Simulation summary

DFT-PBEsol gives Cu4Pt3Pd (Im-3m) a highest Γ-point phonon frequency of the simulation cell of 244.0 cm^-1 and an energy of mixing ΔE_mix (reference states: PdCu and PtCu, both in space group Pm-3m) of -8.184 meV/atom.
PET-OMat-S (machine-learned potential) gives NiCoMo4W4 (P1) a highest Γ-point phonon frequency of the simulation cell of 234.8 cm^-1 and an energy of mixing ΔE_mix (reference states: W2Mo2Co and W2Mo2Ni, both in space group Cm) of 0.198 meV/atom.
EAM (force field) predicts that Pt2CoW (Cmcm) has a highest Γ-point phonon frequency of the simulation cell of 219.4 cm^-1 and an energy of mixing ΔE_mix (reference states: WCo3 and WPt3, both in space group P63/mmc) of -89.11 meV/atom.
DFT-PBEsol predicts that rock-salt LaAs has a highest Γ-point phonon frequency of the simulation cell of 153.0 cm^-1.